Computed values

r2SCAN meta-GGA predicts that diffusion of the pair of substitutional Zn and a vacancy on Al sites along the Σ5 (310)[001] symmetric tilt grain boundary in CsCl-type IrAl (remark: not checked against measurements) has a defect segregation energy, E_seg, from the IrAl bulk to the boundary (negative for attraction) of 0.45 eV.